InGaZnO4 with an amorphous structure, O atom (bonded to 2 In and 1 Zn at 1.92 to 2.07 Å), defect-free quenched configuration #8 | HSE06 on r²SCAN geometries (remark: such values missed their lab check; a learned potential made the glass) | ¹⁷O quadrupolar coupling constant C_Q 5.34 MHz
amorphous Si3N4 with 4.3 NH2 and 4.3 NH per nm², MoO2Cl2 adsorbed on a full inhibitor layer of 1,2-ethanedithiol (bound by ethanedithiol + NH2* → C2H5S2* + NH3; 3.4 per nm²), 1.16 nm² cell, gas at 10 Pa | transition-state theory on HSE06-D3(BJ)//r²SCAN+rVV10 (remark: not checked against measurements; one patch of a glass that a learned potential made; the reference layer relaxed to a lower form; the slab has a lower form; with estimated vibrations) | log10 θ_mol,eq (fractional, non-reactive) at 400 °C -8.5
interface model of orthorhombic HfO2(100) on a-SiO2, O atom (bonded to 2 Si at 1.60 to 1.61 Å with an angle of 151°; 5.5 Å from the defect's centre; 3.6 Å into the amorphous SiO2 from the interface) at interstitial O (charge 0; 6.2 Å into the amorphous SiO2 from the interface) in a stack | r²SCAN ΔSCF on HSE06 geometries (remark: atoms' shifts narrowly missed their lab check; one small model of the interface; includes this model's interface dipole) | core-level O 1s binding-energy shift (relative to the mean line inside the orthorhombic HfO2 without the defect) 1.97 eV
wurtzite-type GaN with Sc substituting 33.3% of the cations in c-axis-oriented columns, variable-cell relaxation to zero stress, Ga32Sc16N48 supercell, single-domain state | r²SCAN+rVV10 (remark: not checked against measurements) | elastic modulus C11 289 GPa | elastic modulus C12 142 GPa | elastic modulus C13 123 GPa | elastic modulus C33 252 GPa | elastic modulus C44 77 GPa